Computed values

When an O atom (neighbours Zn at 1.94 Å (which has 4 O), Zn at 2.03 Å (4 O), Zn at 2.11 Å (4 O), In at 2.13 Å (6 O); 3.46 Å from the defect) at an O vacancy (charge +2; the missing O was bonded to 2 In and 2 Zn; nearest metals Zn at 2.1 Å, In at 2.2 Å, In at 2.3 Å, Zn at 2.5 Å and Ga at 2.7 Å) in a-InGaZnO$_4$ obtained at a quenching rate of 3 K ps⁻¹ (broadened by 1 eV, energy scale aligned to the experimental peak of ZnO) is calculated with LAK with a full core hole on r2SCAN geometries (remark: not checked against measurements; a learned potential made the glass; includes a lasting rearrangement of the glass), the X-ray absorption cross-section σ at O K-edge peak 1 of 3 is 1.07 Mb, the O K-edge absorption cross section at the 2nd of 3 peaks is 0.87 Mb and the σ$_{peak}$ (O K-edge XAS, peak 3 of 3) is 0.41 Mb.